First-principles data

| formula | system | theory | remark | electronic energy of the quintet relative to the triplet [eV] |
|---|---|---|---|---|
| gaseous Ta(NEt2) | name: (diethylamido)tantalum | r²SCAN-D4//ωB97X-D3(BJ) | - | 0.17 |
| gaseous OsI3⁺ | triplet, cation of: osmium triiodide | r²SCAN-D4//ωB97X-D3(BJ) | - | 0.26 |
| gaseous V(SH)2⁺ | triplet, cation of: bis(sulfanyl)vanadium | ωB97M-V//ωB97X-D3(BJ) | - | 0.60 |
| gaseous RuCl3⁺ | triplet, cation of: ruthenium trichloride | B2GP-PLYP-D3(BJ)//ωB97X-D3(BJ) | - | 0.21 |
| gaseous ReO(NH2) | name: amidooxorhenium | r²SCAN-D4//ωB97X-D3(BJ) | - | 0.37 |
| gaseous Ru(dmpd)⁻ | triplet, anion of: (2,4-dimethylpentadienyl)ruthenium | PBE0-D3(BJ)//ωB97X-D3(BJ) | - | 0.37 |
| gaseous RuCl2Br⁺ | triplet, cation of: bromodichlororuthenium | r²SCAN-D4//ωB97X-D3(BJ) | a ground state's spin is unsure | 0.06 |
| gaseous OsCl3⁺ | triplet, cation of: osmium trichloride | PBE0-D3(BJ)//ωB97X-D3(BJ) | - | 0.43 |
| gaseous Ru(EtCp)⁻ | triplet, anion of: (ethylcyclopentadienyl)ruthenium | ωB97M-V//ωB97X-D3(BJ) | a ground state's spin is unsure | -0.06 |
| gaseous RuCl2(NH2)⁻ | triplet, anion of: amidodichlororuthenium | ωB97M-V//ωB97X-D3(BJ) | - | 0.21 |
| gaseous IrS⁻ | triplet, anion of: iridium monosulfide | PBE0-D3(BJ)//ωB97X-D3(BJ) | - | 0.42 |
| gaseous MoO(NH2)⁻ | triplet, anion of: amidooxomolybdenum | PBE0-D3(BJ)//ωB97X-D3(BJ) | - | 0.06 |
| gaseous WMe3⁻ | triplet, anion of: trimethyltungsten | r²SCAN-D4//ωB97X-D3(BJ) | - | 0.38 |
| gaseous TaBr | name: tantalum monobromide | r²SCAN-D4//ωB97X-D3(BJ) | a ground state's spin is unsure | -0.28 |
| gaseous Mo(NtBu) | name: (tert-butylimido)molybdenum | r²SCAN-D4//ωB97X-D3(BJ) | a ground state's spin is unsure | -0.35 |
| gaseous RuF2(NH2)⁺ | triplet, cation of: amidodifluororuthenium | B2GP-PLYP-D3(BJ)//ωB97X-D3(BJ) | spin-contaminated | 0.13 |
| gaseous Nb(NH2)2⁻ | triplet, anion of: diamidoniobium | B2GP-PLYP-D3(BJ)//ωB97X-D3(BJ) | spin-contaminated | 0.21 |
| gaseous Ru(MeCp)⁻ | triplet, anion of: (methylcyclopentadienyl)ruthenium | ωB97M-V//ωB97X-D3(BJ) | a ground state's spin is unsure | -0.05 |
| gaseous NbCl2⁻ | triplet, anion of: niobium dichloride | r²SCAN-D4//ωB97X-D3(BJ) | a ground state's spin is unsure | -0.48 |
| gaseous PdOBr⁺ | triplet, cation of: bromooxopalladium | B2GP-PLYP-D3(BJ)//ωB97X-D3(BJ) | a ground state's spin is unsure | 0.10 |
| gaseous MoO(Me-amd)⁻ | triplet, anion of: (N,N'-dimethylacetamidinato)oxomolybdenum | B2GP-PLYP-D3(BJ)//ωB97X-D3(BJ) | a ground state's spin is unsure; spin-contaminated | 0.22 |
| gaseous Mo(allyl)(CO)⁻ | triplet, anion of: (allyl)(carbonyl)molybdenum | B2GP-PLYP-D3(BJ)//ωB97X-D3(BJ) | a ground state's spin is unsure; spin-contaminated | 0.23 |
| gaseous RhO⁺ | triplet, cation of: rhodium monoxide | r²SCAN-D4//ωB97X-D3(BJ) | - | 0.20 |
| gaseous Ru(NMe2)⁻ | triplet, anion of: (dimethylamido)ruthenium | ωB97M-V//ωB97X-D3(BJ) | spin-contaminated | 0.17 |
| gaseous Re(O)Me | name: methyloxorhenium | r²SCAN-D4//ωB97X-D3(BJ) | - | 0.09 |
| gaseous MoO(OEt)⁻ | triplet, anion of: ethoxooxomolybdenum | r²SCAN-D4//ωB97X-D3(BJ) | - | 0.16 |
| gaseous W(CO)(PH3) | name: carbonyl(phosphine)tungsten | r²SCAN-D4//ωB97X-D3(BJ) | - | 0.20 |
| gaseous Mo(EtCp)(CO)⁻ | triplet, anion of: carbonyl(ethylcyclopentadienyl)molybdenum | PBE0-D3(BJ)//ωB97X-D3(BJ) | a ground state's spin is unsure | 0.01 |
| gaseous RhF(NH2)⁺ | triplet, cation of: amidofluororhodium | r²SCAN-D4//ωB97X-D3(BJ) | a ground state's spin is unsure | 0.27 |
| gaseous Ru(iPrCp)⁻ | triplet, anion of: (isopropylcyclopentadienyl)ruthenium | B2GP-PLYP-D3(BJ)//ωB97X-D3(BJ) | a ground state's spin is unsure | 0.18 |
| gaseous IrF(NH2)⁺ | triplet, cation of: amidofluoroiridium | r²SCAN-D4//ωB97X-D3(BJ) | - | 0.40 |
| gaseous RuBr3⁺ | triplet, cation of: ruthenium tribromide | B2GP-PLYP-D3(BJ)//ωB97X-D3(BJ) | a ground state's spin is unsure | 0.09 |